MACE-MPA-0 (machine-learned potential) run on MoZn4 (Im-3m) finished: formation enthalpy = 0.53 eV per atom
AM05 run on yttrium gold germanide (Y2AuGe) (Amm2) (remark: doubtful: it includes the strain energy of another functional's geometry) finished: formation enthalpy = -0.89 eV per atom